First-principles data

SnAgCa₄N₂ (space group No. 38), +1.2% axial strain in the [001] direction; DFT (PBEsol); density of states within about 0.2 eV of the Fermi level 0.298 states/eV per atom; energy relative to the unstrained cell 0.566 meV/atom; uniaxial stress, positive in tension 0.753 GPa
Cs2ScRuO6 (space group Fm-3m); MACE-MPA-0 (machine-learned potential); formation energy -1.72 eV/atom
ZrPdSi (space group P-62m); DFT (PBEsol); density of states within about 0.2 eV of the Fermi level 0.421 states/eV per atom; shear modulus (Hill average) 82.47 GPa; Young's modulus (Hill average) 213.8 GPa; energy relative to the Pnma structure 49.85 meV/atom; Poisson's ratio (Hill average) 0.296; longitudinal speed of sound in a polycrystal 6.062 km/s
PbSnMn (space group No. 46); PET-OMat-S (machine-learned potential); bulk modulus 65 GPa
FeLa₂MgSe₆ (space group No. 148); DFT (PBEsol); volume 22.5 Å³/atom
SnAuSb (space group No. 198); revTPSS (remark: doubtful: it includes the strain energy of another functional's geometry); formation energy -0.13 eV/atom
LiOsCl6 (space group R-3); GW (G0W0 from HSE06); calculated band gap 2.66 eV
Pt₁₂NbZrSb₂ (space group No. 139); r2SCAN meta-GGA; formation energy -0.49 eV/atom
Na2TeF6 (space group P-31m), P-31m order with 33% unlike pairs; DFT (PBEsol); formation energy -2.06 eV/atom
CaCu5-type Co₅La (space group No. 191); DFT (PBEsol); magnetic moment 1.11 μB/atom [observed: saturation moment per atom 1.18 μB (CaCu5 type, 4.2 K)]
Zr₂C (space group No. 164); DFT (PBEsol); density of states within about 0.2 eV of the Fermi level 0.694 states/eV per atom; mean Fermi velocity 2.873 10⁵ m/s; shear modulus (Hill average) 53.53 GPa; Young's modulus (Hill average) 139.8 GPa; elastic constant C11 288.5 GPa; elastic constant C12 51.41 GPa
Mn₅WZr₄ (space group No. 123), in the Ti₄WMn₅ lattice; WC; density of states within about 0.2 eV of the Fermi level 0.833 states/eV per atom; spin polarisation near the Fermi level -7.43 %; largest spin moment on one atom 0.265 μB